Task: estimate the r2SCAN result for Se4TiZr2 (space group #12).
Answer: volume scaling exponent of the magnetic moment 1.69 and bulk modulus (K) 72.2 GPa

Task: estimate the HSE06 result for rubidium calcium trichloride (space group #140).
Answer: computed bandgap energy 6.7 eV

Task: estimate the r2SCAN result for LaNOSr (space group #123).
Answer: per-atom electron population of the occupied La(5d) states 1.5, mean energy of the filled lanthanum 5d states measured from the valence band edge -2.17 eV, per-atom electron population of the occupied La(4f) states 0.2, mean energy of the filled lanthanum 4f states measured from the valence band edge -1.58 eV, per-atom electron population of the occupied O(2p) states 5.2 and mean energy of the filled oxygen 2p states measured from the valence band edge -3.06 eV

Task: estimate the r2SCAN result for Ba2PtAl2 (space group R-3m) (remark: elastically unstable).
Answer: density ρ 5.22 g/cm³

Q: What does r2SCAN give for Cu5Ni6Sn (space group #65)?
A: The DOS(E_F) is 0.61 per eV per atom.

Q: What does r2SCAN give for SnYZn (space group #194)?
A: The ε_2^inter(3 eV) is 15 and the ε_2^inter(5 eV) is 8.2.

Q: What does r2SCAN give for FeH6K2Na (space group #15)?
A: The ΔE_hull is 0.0 meV atom⁻¹, the cohesion energy is 2.36 eV/atom and the density ρ is 2.19 g/cm³.

Q: What does r2SCAN give for SrCuAgGe2 (space group I-4m2)?
A: The V_zz(Sr) is 1.22 ×10²¹ V/m², the η of the EFG at Sr is 0.00, the Sr quadrupolar coupling magnitude is 8.98 MHz, the maximum strontium nuclear quadrupole resonance (NQR) frequency is 1.50 MHz, the V_zz(Cu) is -0.11 ×10²¹ V/m² and the η of the EFG at Cu is 0.00.